Simulation summary

r2SCAN with HSE06 band edges gives chlorine on the oxygen site in rhombohedral DyOF (in the growth that favours it most) a formation energy at the VBM for charge state +1 of -2.51 eV and a formation energy at the VBM for charge state -1 of 8.89 eV.

HSE06 predicts that hydrogen in an interstitial position in fischesserite Ag₃AuSe₂ has an E(+1/0) - E_VBM of 0.89 eV and an E_CBM - E(+1/0) of 0.00 eV.

HSE06 gives lithium on the zinc site in monoclinic Zn₂As₂O₇ (#15) (site 8f at 0.18 0.31 0.71) (remark: further charges may be stable) an E(+1/0) - E_VBM of 0.37 eV, an E_CBM - E(+1/0) of 3.82 eV, an E(0/-1) - E_VBM of 0.70 eV and an E_CBM - E(0/-1) of 3.50 eV.

r2SCAN gives the (101) facet of monoclinic Sr₃Ir₂C (#15) (terminated by Sr over Ir) an outward relaxation of surface Sr atoms relative to the slab center of 0.29 Å.